formula	system	method	bonded O–C distance [Å]	bonded O–Ga distance [Å]	shortest H···acceptor distance among hydrogen bonds accepted from O [Å]	height along the surface normal, measured from the adsorbate-free slab's topmost heavy atom [Å]
hydroxylated α-cristobalite SiO₂(101) (single silanols, 4.9 OH/nm²)	O atom (bonded to C and Ga; accepting 2 H bonds from O) of intact adsorbed GaMe2(OiPr), coverage 0.61 per nm²	r2SCAN+rVV10	1.45	1.91	1.63	1.4